First-principles data

At the r2SCAN molecular dynamics level, the recoil ejection of F from the surface of Si(100)-(2×1), with one F on each dimer atom (kick 50° from the outward normal at a random open azimuth to the F atom, which has 1 F-Si bond to the surface and is outermost, 1.18 nm² cell at 0 K, one trajectory after a recoil of 9.212 eV) shows a kinetic energy of the F along the normal (at 9.76 fs) of 2.13 eV, a kinetic energy of the F along the normal (at 22.88 fs) of 0.78 eV, a kinetic energy of the F along the normal (at 44.21 fs) of 0.55 eV, a kinetic energy of the F along the normal (at 64.37 fs) of 0.65 eV and a kinetic energy of the F along the normal (at 83.08 fs) of 0.62 eV.